DFT results

low-density amorphous InGaZnO4 (5.24 g/cm³), 24 Zn atoms, defect-free, melt-quenched sample 1 / r2SCAN meta-GGA (remark: not checked against measurements; a learned potential made the glass) / mean initial-state Zn 1s BE shift of the 3 atoms with 3 O nearest neighbors (vs. the overall Zn mean): 0.40 eV / mean initial-state Zn 1s BE shift of the 19 atoms with 4 O nearest neighbors (vs. the overall Zn mean): -0.03 eV
amorphous ternary oxide containing indium and zinc in a mole ratio of 1 to 3, 54 Zn atoms, defect-free, melt-quenched sample 4 / r2SCAN meta-GGA (remark: not checked against measurements; a learned potential made the glass) / mean initial-state Zn 1s BE shift of the 45 atoms with 4 O nearest neighbors (vs. the overall Zn mean): 0.02 eV / mean initial-state Zn 1s BE shift of the 8 atoms with 5 O nearest neighbors (vs. the overall Zn mean): -0.24 eV